compound & symmetry & case & method & remark & result \\
\hline
Hf2PdNiSi4 & Pm & neutral Ni-on-Pd antisite, 32-atom cell & DFT-HSE06 & - & mean density of states in a window of roughly ±0.4 eV centred on E$_{F}$ 0.374 states/eV per atom \\
MoPt$_{6}$Ni$_{5}$ & No. 65 & Ga-for-Pt substitution (Ga$_{Pt}$) (next to 2 Mo, 6 Ni and 4 Pt), substituted fraction x = 1/18 & BEEF-vdW & - & mean density of states in a window of roughly ±0.4 eV centred on E$_{F}$ 1.150 states/eV per atom; spin polarization near the Fermi level -18.99 %; highest spin magnetic moment among all atomic sites 0.459 μ_B \\
SrPd$_{2}$Zn & No. 12 & - & DFT-r2SCAN & - & mean density of states in a window of roughly ±0.4 eV centred on E$_{F}$ 0.326 states/eV per atom \\
La$_{3}$Rh$_{9}$B$_{2}$Ge & No. 164 & neutral La vacancy (V$_{La}$) (site 2 of 2), 30 atoms per supercell & DFT-r2SCAN & - & mean density of states in a window of roughly ±0.4 eV centred on E$_{F}$ 0.704 states/eV per atom \\
PdAu12Ag3 & P4/mmm & neutral H interstitial, 32-atom cell & DFT (LDA) & - & mean density of states in a window of roughly ±0.4 eV centred on E$_{F}$ 0.303 states/eV per atom \\
Cs2PbCrCl6 & I4/m & Ag substituting for Pb, 1 in 4 & AM05 & - & mean density of states in a window of roughly ±0.4 eV centred on E$_{F}$ 0.182 states/eV per atom; spin polarization near the Fermi level 100 %; total magnetic moment per cell 15 μ_B; highest spin magnetic moment among all atomic sites 3.406 μ_B \\
Hf$_{3}$TiIr$_{12}$ & No. 123 & - & DFT-PBEsol & - & mean density of states in a window of roughly ±0.4 eV centred on E$_{F}$ 0.731 states/eV per atom \\
Ca$_{3}$Ag$_{4}$Al$_{7}$ & No. 2 & neutral Ag vacancy (V$_{Ag}$) (6-fold site), 28 atoms per supercell & DFT-HSE06 & - & mean density of states in a window of roughly ±0.4 eV centred on E$_{F}$ 0.318 states/eV per atom \\
TiHf$_{2}$NbO$_{8}$ & No. 25 & Ta-for-Hf substitution (Ta$_{Hf}$) (site 2 of 2), substituted fraction x = 1/4 & DFT-PBEsol & - & mean density of states in a window of roughly ±0.4 eV centred on E$_{F}$ 0.162 states/eV per atom \\
Pt$_{5}$SSe$_{9}$ & No. 156 & neutral Se vacancy (V$_{Se}$) (site 7 of 9), 45 atoms per supercell & DFT-r2SCAN & - & mean density of states in a window of roughly ±0.4 eV centred on E$_{F}$ 0.237 states/eV per atom \\
TaSiC$_{2}$ & No. 8 & Ge-for-Si substitution (Ge$_{Si}$) (site 1 of 2), substituted fraction x = 1/12 & OFR2 & - & mean density of states in a window of roughly ±0.4 eV centred on E$_{F}$ 0.319 states/eV per atom \\
Hf$_{4}$Al$_{3}$ & No. 191 & Y-for-Hf substitution (Y$_{Hf}$) (14-fold site), 6.25% Y-doped, under +3% (0001) epitaxial strain & WC & - & mean density of states in a window of roughly ±0.4 eV centred on E$_{F}$ 0.531 states/eV per atom \\
HfRu$_{2}$FeC & No. 123 & neutral N in an interstitial position (N$_{i}$), 30 atoms per supercell & DFT-HSE06 & - & mean density of states in a window of roughly ±0.4 eV centred on E$_{F}$ 0.304 states/eV per atom \\
Ba$_{5}$V$_{5}$O$_{14}$ & No. 164 & F-for-O substitution (F$_{O}$) (2-fold site), substituted fraction x = 1/14 & DFT-PBEsol & - & mean density of states in a window of roughly ±0.4 eV centred on E$_{F}$ 0.405 states/eV per atom; spin polarization near the Fermi level 66.19 %; total magnetic moment per cell 6 μ_B; highest spin magnetic moment among all atomic sites 1.347 μ_B \\
Cu2ZrTe3 & C2/m & - & HSEsol & doubtful: the average over energy may be far from the value at the Fermi level itself, and can even change the other way & mean density of states in a window of roughly ±0.4 eV centred on E$_{F}$ 0.030 states/eV per atom \\
Pd$_{3}$S & No. 63 & - & HSEsol & - & mean density of states in a window of roughly ±0.4 eV centred on E$_{F}$ 0.284 states/eV per atom \\
1T-NbS$_{2}$ & - & - & HSE06+D3(BJ) & - & mean density of states in a window of roughly ±0.4 eV centred on E$_{F}$ 0.444 states/eV per atom \\
Ge9Si2C & P3m1 & neutral Ge vacancy (site 2 of 9), 48-atom cell & GFN1-xTB (tight binding) & - & mean density of states in a window of roughly ±0.4 eV centred on E$_{F}$ 0.241 states/eV per atom \\
Nb$_{3}$VRh$_{4}$In$_{2}$ & No. 38 & - & DFT-PBEsol & doubtful: the average over energy may be far from the value at the Fermi level itself, and can even change the other way & mean density of states in a window of roughly ±0.4 eV centred on E$_{F}$ 0.843 states/eV per atom \\
ZrTa$_{4}$Nb$_{3}$N$_{8}$ & No. 156 & S-for-N substitution (S$_{N}$) (site 6 of 8), 12.5% S doping & AM05 & - & mean density of states in a window of roughly ±0.4 eV centred on E$_{F}$ 0.356 states/eV per atom \\
Sc$_{4}$Ge$_{3}$ & No. 220 & - & DFT-HSE06 & doubtful: the average over energy may be far from the value at the Fermi level itself, and can even change the other way & mean density of states in a window of roughly ±0.4 eV centred on E$_{F}$ 0.400 states/eV per atom \\
V$_{8}$Ni & No. 139 & neutral vanadium vacancy (Vac$_{V}$) (14-fold site), 27 atoms per supercell & DFT-HSE06 & - & mean density of states in a window of roughly ±0.4 eV centred on E$_{F}$ 0.773 states/eV per atom \\
ScPdNiGa & F-43m & neutral Sc-on-Pd antisite, 32-atom cell & DFT-HSE06 & - & mean density of states in a window of roughly ±0.4 eV centred on E$_{F}$ 0.453 states/eV per atom \\
Ta$_{2}$Pt$_{2}$Se$_{5}$Te$_{3}$ & No. 156 & Br-for-Se substitution (Br$_{Se}$) (site 5 of 5), substituted fraction x = 1/20 & r²SCAN+D3(BJ)-ATM & - & mean density of states in a window of roughly ±0.4 eV centred on E$_{F}$ 0.400 states/eV per atom \\
HfZr$_{3}$Ti$_{4}$N$_{4}$ & No. 6 & - & DFT-r2SCAN & - & mean density of states in a window of roughly ±0.4 eV centred on E$_{F}$ 0.477 states/eV per atom \\
NbW6CN6 & P3m1 & As substituting for N (site 4 of 6), 16.7% As & optB86b-vdW & - & mean density of states in a window of roughly ±0.4 eV centred on E$_{F}$ 0.418 states/eV per atom \\
VW$_{2}$B$_{2}$ & No. 127 & Hf-for-vanadium substitution (Hf$_{V}$), substituted fraction x = 1/6 & DFT-r2SCAN & - & mean density of states in a window of roughly ±0.4 eV centred on E$_{F}$ 0.413 states/eV per atom \\
L12 NbRu$_{3}$ & - & Al-for-Ru substitution (Al$_{Ru}$), substituted fraction x = 1/24 & DFT-PBEsol & - & mean density of states in a window of roughly ±0.4 eV centred on E$_{F}$ 1.033 states/eV per atom \\
MnPt$_{2}$Pd$_{6}$ & No. 12 & - & DFT-PBEsol & not the ground state & mean density of states in a window of roughly ±0.4 eV centred on E$_{F}$ 1.269 states/eV per atom; spin polarization near the Fermi level 14.90 %; highest spin magnetic moment among all atomic sites 3.782 μ_B \\
Sr$_{2}$CuGa & No. 160 & Na-for-Sr substitution (Na$_{Sr}$) (site 1 of 2), substituted fraction x = 1/14 & DFT-r2SCAN & - & mean density of states in a window of roughly ±0.4 eV centred on E$_{F}$ 0.725 states/eV per atom \\
TaW3S4Se4 & Pm & Sb substituting for W (site 3 of 3), 1 in 6 & HSEsol & - & mean density of states in a window of roughly ±0.4 eV centred on E$_{F}$ 0.277 states/eV per atom \\
AgCuIn$_{4}$ & No. 69 & Ni-for-Cu substitution (Ni$_{Cu}$), substituted fraction x = 1/4 & DFT-HSE06 & - & mean density of states in a window of roughly ±0.4 eV centred on E$_{F}$ 0.334 states/eV per atom \\